First-principles data

Al4ScBN6 in P3m1, keeping the YAl4BN6 lattice
functional: PBE
average nearest-neighbor distance: 1.863 angstrom
⟨dNN⟩ (Sc site, 4-fold coordination): 2.067 angstrom